DFT results

Q: What does PET-OMat-S (machine-learned potential) give for Pb2 S1 Se2 Sn2 Te1 [Pmm2]?
A: The mixing enthalpy with respect to Pmm2 Pb<sub>2</sub>Sn<sub>2</sub>S<sub>3</sub>Te and Pmm2 Pb<sub>2</sub>Sn<sub>2</sub>Se<sub>3</sub>Te is -3.494 meV atom⁻¹.

Task: estimate the BEEF-vdW result for Pb4 S1 Se5 Sn4 Te2 [Fmm2].
Answer: mixing enthalpy with respect to Pmm2 Pb<sub>2</sub>Sn<sub>2</sub>S<sub>3</sub>Te and Pmm2 Pb<sub>2</sub>Sn<sub>2</sub>Se<sub>3</sub>Te -1.380 meV atom⁻¹